Simulation summary

Calculations on melt-quenched amorphous Te$_{56}$Sb$_{27}$S$_{12}$Ge$_{5}$ with r2SCAN+rVV10 (remark: a learned potential made the glass; this method failed its lab check; its conductivities tend to be low) yield an AF thermal conductivity at 600 K of 0.151 W/m·K.

With r2SCAN+rVV10, we obtain for melt-quenched amorphous SnO$_{2}$–ZnO–WO$_{3}$ (65 mol% SnO$_{2}$, 22 mol% ZnO, 13 mol% WO$_{3}$) (remark: a learned potential made the glass; this method failed its lab check; its conductivities tend to be low) an AF thermal conductivity at 600 K of 0.849 W/m·K.

With r2SCAN+rVV10, we obtain for melt-quenched amorphous ZnO-In$_{2}$O$_{3}$-Ga$_{2}$O$_{3}$ (molar ratio 51.9:24.4:23.7) (remark: a learned potential made the glass; this method failed its lab check; its conductivities tend to be low) an AF thermal conductivity at 100 K of 0.450 W/m·K, an AF thermal conductivity at 150 K of 0.578 W/m·K, an AF thermal conductivity at 200 K of 0.664 W/m·K, an AF thermal conductivity at 250 K of 0.722 W/m·K, an AF thermal conductivity at 400 K of 0.810 W/m·K and an AF thermal conductivity at 500 K of 0.836 W/m·K.

Calculations on melt-quenched amorphous Te$_{40}$Si$_{36}$As$_{24}$ with r2SCAN+rVV10 (remark: a learned potential made the glass; this method failed its lab check; its conductivities tend to be low) yield an AF thermal conductivity at 100 K of 0.121 W/m·K, an AF thermal conductivity at 150 K of 0.129 W/m·K, an AF thermal conductivity at 200 K of 0.133 W/m·K, an AF thermal conductivity at 250 K of 0.136 W/m·K, an AF thermal conductivity at 400 K of 0.139 W/m·K and an AF thermal conductivity at 500 K of 0.139 W/m·K.

Calculations on amorphous In38Sn35Zn27 oxide with r2SCAN+rVV10 (remark: a learned potential made the glass; this method failed its lab check; its conductivities tend to be low) yield an AF thermal conductivity at 600 K of 0.911 W/m·K.

Calculations on melt-quenched amorphous HfO$_{2}$-TiO$_{2}$ (molar ratio 93:7) with r2SCAN+rVV10 (remark: a learned potential made the glass; this method failed its lab check; its conductivities tend to be low) yield an AF thermal conductivity at 100 K of 0.412 W/m·K, an AF thermal conductivity at 150 K of 0.570 W/m·K, an AF thermal conductivity at 200 K of 0.693 W/m·K, an AF thermal conductivity at 250 K of 0.784 W/m·K, an AF thermal conductivity at 400 K of 0.933 W/m·K and an AF thermal conductivity at 500 K of 0.979 W/m·K.

With r2SCAN+rVV10, we obtain for melt-quenched amorphous HfO$_{2}$-TiO$_{2}$ (molar ratio 56:44) (remark: a learned potential made the glass; this method failed its lab check; its conductivities tend to be low) an AF thermal conductivity at 100 K of 0.401 W/m·K, an AF thermal conductivity at 150 K of 0.577 W/m·K, an AF thermal conductivity at 200 K of 0.713 W/m·K, an AF thermal conductivity at 250 K of 0.814 W/m·K, an AF thermal conductivity at 400 K of 0.982 W/m·K and an AF thermal conductivity at 500 K of 1.04 W/m·K.

Calculations on melt-quenched amorphous ZnO–SnO$_{2}$–Al$_{2}$O$_{3}$–In$_{2}$O$_{3}$ (49.1 mol% ZnO, 28.2 mol% SnO$_{2}$, 12.9 mol% Al$_{2}$O$_{3}$, 9.8 mol% In$_{2}$O$_{3}$) with r2SCAN+rVV10 (remark: a learned potential made the glass; this method failed its lab check; its conductivities tend to be low) yield an AF thermal conductivity at 100 K of 0.431 W/m·K, an AF thermal conductivity at 150 K of 0.577 W/m·K, an AF thermal conductivity at 200 K of 0.679 W/m·K, an AF thermal conductivity at 250 K of 0.751 W/m·K, an AF thermal conductivity at 400 K of 0.864 W/m·K and an AF thermal conductivity at 500 K of 0.898 W/m·K.

With r2SCAN+rVV10, we obtain for melt-quenched amorphous HfO$_{2}$–Ta$_{2}$O$_{5}$ (82.4 mol% HfO$_{2}$, 17.6 mol% Ta$_{2}$O$_{5}$) (remark: a learned potential made the glass; this method failed its lab check; its conductivities tend to be low) an AF thermal conductivity at 600 K of 0.946 W/m·K.

With r2SCAN+rVV10, we obtain for melt-quenched amorphous Bi$_{2}$O$_{3}$–TiO$_{2}$–TeO$_{2}$ (16.3 mol% Bi$_{2}$O$_{3}$, 8.1 mol% TiO$_{2}$, 75.6 mol% TeO$_{2}$) (remark: a learned potential made the glass; this method failed its lab check; its conductivities tend to be low) an AF thermal conductivity at 100 K of 0.273 W/m·K, an AF thermal conductivity at 150 K of 0.351 W/m·K, an AF thermal conductivity at 200 K of 0.407 W/m·K, an AF thermal conductivity at 250 K of 0.447 W/m·K, an AF thermal conductivity at 400 K of 0.514 W/m·K and an AF thermal conductivity at 500 K of 0.536 W/m·K.

Calculations on melt-quenched amorphous SnO$_{2}$–ZrO$_{2}$–ZnO (64 mol% SnO$_{2}$, 30 mol% ZrO$_{2}$, 6 mol% ZnO) with r2SCAN+rVV10 (remark: a learned potential made the glass; this method failed its lab check; its conductivities tend to be low) yield an AF thermal conductivity at 600 K of 0.997 W/m·K.

Calculations on melt-quenched amorphous TiO$_{2}$–Ga$_{2}$O$_{3}$ (68.4 mol% TiO$_{2}$, 31.6 mol% Ga$_{2}$O$_{3}$) with r2SCAN+rVV10 (remark: a learned potential made the glass; this method failed its lab check; its conductivities tend to be low) yield an AF thermal conductivity at 600 K of 1.21 W/m·K.